formula & space group & case & method & remark & result \\
\hline
a single W adatom on Ta(110) under 3% of biaxial tension & - & - & r2SCAN+rVV10 & this method missed its lab check on metal adatoms; the program warned about an electronic state & ΔE_ads from the free atom (negative = exothermic) -6.599 eV \\
cubic RhAl & Pm3̄m, #221 & Ti randomly substituted for Al, c = 11.8/100 per lattice site, or 24% relative to Al sites only & PBEsol & - & mass density 8.30 g/cm³; ΔV/V_0 vs. the defect-free crystal with equal site count (uncertainty ≥ 0.5 percentage points) 2.9 % \\
dissociation of adsorbed HCOOH to adsorbed COOH and H on Rh(111) with 1.9 preadsorbed acetylacetonate ligands per nm² & - & 1.57 nm² cell, acac: acetylacetonate & RPBE//rev-vdW-DF2 & - & intrinsic activation energy of the surface step, from the adsorbed reactant 0.70 eV; activation barrier for the back reaction starting from separately adsorbed products 1.32 eV \\
solid Zr(C13H14)(OMe)(Me) (C13H14 has SMILES CC(C)(c1ccc[cH-]1)c1ccc[cH-]1) & - & molecular crystal, SG P21/c, 4 f.u./primitive cell & PBE0-D4//rev-vdW-DF2 & the same calculation in rev-vdW-DF2 missed its lab check on differences between like compounds & enthalpy of sublimation at 298 K 87.9 kJ mol⁻¹ \\
NH₂ on the unhydroxylated, clean rutile GeO₂(110) slab & - & not dissociated, surface concentration 0.93E14 cm-2 & rev-vdW-DF2//r2SCAN+rVV10 & not checked against measurements; depends on the slab's thickness & adsorption energy (negative if bound) -1.52 eV \\
AbA–BcB stacking of bilayer WSSe with its Se-W-S sheets in Se-to-Se contact & - & vertical pressure P_z = 1 GPa, site labels in bottom-up order, uppercase anions & HSE06-D3(BJ) on r2SCAN+rVV10 geometries & not checked against measurements & electrostatic potential offset between vacuum plateaus (top minus bottom) -45.0 mV \\
hydroxylated α-Al₂O₃(0001) termination with 15.3 μ-OH/nm² & - & V atom (in Cl2OV; bonded to O and 2 Cl, and to 3 O of the surface) of the adsorbed product of the step O-H* + VOCl3 → O-VOCl2* + HCl, surface coverage 0.73 nm⁻² & PBEsol ΔSCF on r2SCAN+rVV10 geometries & its lab check passed, but had no case like this; its calibration, in a metal, may not carry over; the product may have lower forms; less sure, as electrons probably drifted into a level that the hole pulls down; less sure for a transition metal in a compound & V 2p3/2 binding energy (referenced to the vacuum level of the adsorbate-free surface, calibrated to one measured line) 520.56 eV \\
GaN & - & pair made of a Mn dopant on a Ga site and interstitial F, charge -1, spin 2, about Cs symmetry, nucleus: Mn with 1 F at 1.82 Å and 4 N at 1.95 to 2.08 Å, part of the defect and with the most spin & PBEsol on HSE06 geometries & transition-metal guests' couplings missed their lab check; the orbital term is left out, and may be large & ⁵⁵Mn isotropic hyperfine coupling constant -88.3 MHz; ⁵⁵Mn dipolar HFC constant (A∥ − A_iso)/2 -28.4 MHz \\
surface reaction H₂O₂(ads) → OOH(ads) + H(ads) on Ir(111) precovered with 1.9 ethylcyclopentadienyl groups per nm² & - & slab cell with a surface area of 1.61 nm² & harmonic transition-state theory on optB88-vdW//rev-vdW-DF2 & the same calculation in rev-vdW-DF2 missed its lab check on clean surfaces' barriers; an adsorbed state may be short-lived & log10(k_rev/s⁻¹) at 300 °C, per site at unit coverages 8.8 \\
β-Ga2O3 & C2/m & Hf on Ga's site next to interstitial O, charge +1, at a 6-fold site of Ga and a 3-fold site of O, C1 symmetry, atom: the defect's O, with 1 O, 1 Ga and 1 Hf as neighbours & PBEsol at r2SCAN's lattice & - & largest wavenumber from the one-atom partial Hessian (rest of the lattice frozen) 522 cm-1 \\
I loss from TaI₅* to give TaI₄* and I* on the Al-terminated (110) facet of Al₃Ta already carrying 17.2 H adatoms per nm² & - & slab cell with a surface area of 1.4 nm² & rev-vdW-DF2 & this method missed its lab check on clean surfaces' barriers; the surface itself rearranges; the search may have missed a lower arrangement of the layer; may include a further rebuilding of the surface; it binds differently on the clean surface & coverage-induced shift of the transition-state energy from its clean-surface value, both relative to the gas phase 0.70 eV \\
gaseous MoF5(NiPr2) & - & name: (diisopropylamido)pentafluoromolybdenum & binary-encounter-Bethe (BEB) theory on G0W0 levels//ωB97X-D3(BJ) & not checked against measurements & total electron-impact ionization cross section at 12 eV 0.143 Å²; total electron-impact ionization cross section at 15 eV 1.37 Å²; total electron-impact ionization cross section at 20 eV 6.80 Å²; total electron-impact ionization cross section at 30 eV 16.0 Å²; total electron-impact ionization cross section at 50 eV 24.7 Å²; total electron-impact ionization cross section at 70 eV 27.7 Å² \\
bare cubic TaN(100), distorted & - & C atom (bonded to 2 O and C, and to Ta of the surface) of intact adsorbed CF3COOH, coverage 0.65 per nm² & r2SCAN ΔSCF on r2SCAN+rVV10 geometries & its lab check passed, but had no case like this; the thin slab distorts; the surface is metastable, as it has a lower form; the slab is probably too thin, so it may be 0.4 eV off & C 1s BE (vs. E_F, one-point calibration to experiment) 286.91 eV \\
α-cristobalite SiO2(101) with 2.4 OSiMe3 and 2.4 OH per nm² & - & etch step (*O)Si(CH3)3 + HF(g) + H2O(g) → (*O)SiF(CH3)2 + CH4(g) + H2O(g) (HF replacing CH3, with H2O as the proton's relay), 1.63 nm² cell & ωB97M-V//r2SCAN+rVV10 & r2SCAN+rVV10 missed its lab check on barriers; a higher saddle may lie on the way & intrinsic barrier from the adsorbed state 2.53 eV; transition-state energy relative to the separated reactants 1.20 eV; reverse barrier height referenced to the adsorbed products 3.52 eV \\
a-InGaO (In:Ga = 1:2) & - & Ga atom (bonded to 4 O; 3.84 Å from the defect) at an O vacancy (charge 0; the missing O was bonded to 3 Ga; nearest metals Ga at 1.6 Å, Ga at 1.7 Å, Ga at 2.3 Å, Ga at 2.9 Å and Ga at 3.1 Å) & r²SCAN & such values missed their lab check; a learned potential made the glass & ⁷¹Ga NMR quadrupolar coupling parameter C_Q 11.3 MHz; asymmetry η_Q of the quadrupole coupling tensor 0.70 \\
HfSiO4 & I41/amd & B on Si's site next to Si on Hf's site, charge -2, spin 1/2, about Cs symmetry, nucleus: O with 1 Si at 1.60 Å and 1 Hf at 2.17 Å, 2.28 Å from the atom with the most spin & r2SCAN on HSE06 geometries & in a test radical the isotropic part was over 25% off the all-electron value & ¹⁷O isotropic hyperfine coupling constant -121 MHz; ¹⁷O dipolar hyperfine coupling T (A∥ = a_iso + 2T) -8.20 MHz \\
a-InZnO (In:Zn = 5:1) & - & Zn atom (neighbours O at 1.96, 2.03, 2.12 and 2.34 Å; H at 1.72 Å; nearest metal Zn at 2.85 Å; 1.72 Å from the defect) at an O vacancy holding two H (charge 0; as two H on metals; the missing O was bonded to 2 In and 1 Zn; nearest metals Zn at 1.9 Å, In at 2.2 Å, In at 2.4 Å, Zn at 3.2 Å and In at 3.4 Å) & r2SCAN ΔSCF & not checked against measurements; a learned potential made the glass; the structure isn't a minimum in HSE06 & Zn 2p core-level binding energy shift relative to the Zn average in the defect-free film 0.53 eV \\
Sb on Hf's site in amorphous Hf41Si11N48 & - & mean over sites & PBEsol on r2SCAN geometries & not checked against measurements; a learned potential made the glass & E_sub (vs. bulk Sb and bulk Hf) 3.93 eV \\
prereaction complex for the ligand exchange Ti(CH₃)Cl₃(g) + AlH(CH₃)₂(g) → TiH(CH₃)Cl₂(g) + Al(CH₃)₂Cl(g) & - & singlet spin state & ωB97X-D3(BJ) & - & Ti–Cl distance (bond broken in the reaction) 2.17 Å; Mayer bond order of the reaction's scissile Ti–Cl bond 1.22; Al–H distance (bond broken in the reaction) 1.66 Å; Mayer bond order of the reaction's scissile Al–H bond 0.43; distance between the Ti and H atoms that become bonded in the reaction 1.81 Å; MBO of the Ti–H bond that forms in the reaction 0.51 \\
clean β-Si₃N₄(0001) surface & - & surface N atom (bonded to 2 Si, and to Pt of the adsorbate; 0.3 Å below the adsorbate-free surface's top heavy atom) beside reacted Pt(MeCp)Me3 (split into C9H15Pt (on N and Si) and H (on N)), surface coverage 0.67 nm⁻² & HSE06 ΔSCF on r2SCAN+rVV10 geometries & its lab check passed, but had no case like this; the surface is metastable, as it has a lower form; other products may be lower & N 1s binding energy (referenced to the vacuum level of the adsorbate-free surface, calibrated to one measured line) 401.74 eV; N 1s binding energy shift relative to the substrate peak -0.91 eV \\
ZnTe & - & Pt dopant on a Zn site & r2SCAN+rVV10 with HSE06 band edges & - & zero-phonon line for electron capture in charge state 0 1.27 eV; d_FC (electron capture, initial charge state 0) 0.19 eV; avg. phonon energy (e⁻ capture at q = 0) 16 meV; lower limit of the Huang-Rhys parameter for electron capture at q = 0 11.6; classical nonradiative multiphonon (NMP) barrier for electron capture in charge state 0 1.55 eV; full width at half maximum of the emission band at 300 K for electron capture at charge 0 0.24 eV \\
amorphous-phase HfAl₂O₅ & - & reaction Hf-O + H2 → Hf-H + H-O of one molecule with one Hf-O bond, at one 2.07 Å bond picked for a low product, with the attacked Hf bonded to 7 O, and the leaving O to 2 Al and 1 Hf at angles of 103° and 104° to the bond, with the molecule beside it, before it reacts & r2SCAN+rVV10 & a learned potential made the glass & distance of the departing oxygen atom from the attacked hafnium atom 2.07 Å; distance from the molecule-derived attacking H to the attacked Hf site 2.88 Å; r(attacking H···transferred H) 0.74 Å; internuclear distance r from the migrating H to the leaving-group O 2.22 Å \\
initially bare 4H-SiC(112̄0) after adsorption of 29.8 O per nm² & - & 1.07 nm² slab cell & r2SCAN+rVV10 & a rebuilt layer, which a real surface needn't reach; from a provisional projection & baseline mean ICOHP per surviving Si–C back bond, prior to modification, surface Si that goes on to bond 1 added O -7.08 eV; post-modification mean ICOHP of surviving back bonds to C at surface Si bonded to 1 added O -6.79 eV \\
gas-phase dissociative electron attachment e⁻ + Sc(SiMe3)Cl2 → Sc(SiMe3)Cl + Cl⁻ & - & - & CCSD(T)//ωB97X-D3(BJ) & not checked against measurements & thermochemical threshold E_th(0 K) 1.84 eV \\
clean AlN(101̄0) surface & - & surface Al atom (bonded to 4 N, and to W of the adsorbate; 1.1 Å below the adsorbate-free surface's top heavy atom) beside reacted W(NtBu)2(NMe2)2 (split into C10H24N3W (on Al and N) and C2H6N (on Al)), surface coverage 0.59 nm⁻² & HSE06 ΔSCF on r2SCAN+rVV10 geometries & its lab check passed, but had no case like this; its calibration, in a metal, may not carry over; other products may be lower & Al 2p3/2 binding energy (referenced to the vacuum level of the adsorbate-free surface, calibrated to one measured line) 77.56 eV \\
Cl on O's site in amorphous In-Ga-Zn oxide (In:Ga:Zn = 4:2:3) & - & at an O site originally bonded to In at 2.10 Å, In at 2.11 Å, In at 2.18 Å, Fermi level at the conduction band minimum, against ½Cl2 and ½O2 & DD-PBE0 & a learned potential made the glass; not checked against measurements; one site in one model; may include the glass's own relaxation & formation energy in charge state -1 2.30 eV \\
cubic NiSi₂ & Fm3̄m, #225 & V_{Ni} migration, self-diffusion & optB86b-vdW on r2SCAN geometries & not checked against measurements; activation energies built on it missed their lab check & migration barrier in all three dimensions 2.98 eV \\
a 4-layer stack of GaS in AbbA BccB CbbC BccB stacking & - & sites lettered from the bottom, anions in capitals & HSE06 on r2SCAN+rVV10 geometries & not checked against measurements & share of the CBM partial charge density in layer 1 from the bottom 7 %; share of the CBM partial charge density in layer 2 from the bottom 35 %; share of the CBM partial charge density in layer 3 from the bottom 42 %; share of the CBM partial charge density in layer 4 from the bottom 15 % \\
the second transition state in the aqueous cleavage of the Si-O bond of Si(OH)F2-OSiH3 (a cluster model of SiO2) by OH⁻ & - & 1 further explicit water, etchant at 1 mol/L, associative path; at this point: Si-O breaks and H transfer & ωB97M-V/SMD//B3LYP-D4 & - & Si(central)–O(leaving) Wiberg index 0.15; IAO atomic charge at the Si centre 2.01 e; charge of the departing O atom in the intrinsic atomic orbital basis -1.08 e \\
7.5 HCl/nm² adsorbed on hydroxylated monoclinic ZrO₂(001) with an initial bridging-OH coverage of 7.5 nm⁻² & - & reaction HCl(g) → HCl(surface, split or whole), 1.07 nm² slab cell & rev-vdW-DF2//r2SCAN+rVV10 & not checked against measurements; a rebuilt layer, which a real surface needn't reach & integral reaction energy at this coverage, averaged from zero coverage -0.89 eV; average reaction energy from 5.6 per nm² to this coverage -0.43 eV \\
adsorbate-free Co(0001) surface & - & ordered monolayer of the carboxylic acid C12H24O3 (R-COOH → RCOO* + ½ H2, R = 11-hydroxyundecyl), Γ = 3.81 molecules nm⁻², 1/cell & rev-vdW-DF2 & not checked against measurements; uncertain by about 0.2 μB & Δμ_spin of the ferromagnetic slab (coated − uncoated) -0.1 μB per molecule \\
InGaZnO₄ (R3m) containing 3.1×10²¹ cm⁻³ of Br_O defects (6.25% of O sites) & - & layered crystal, Ga and Zn never sharing a layer, neutral dopant supercell, 3m site bonded to 1 Ga and 3 Zn, cell not relaxed after doping (undoped r2SCAN lattice), no spin-orbit & LAK on r2SCAN geometries & not checked against measurements; the structure may be peculiar to so small a cell & penetration of the Fermi level into the conduction band of the impurity-free host with as many electrons in a uniform positive background 1.961 eV \\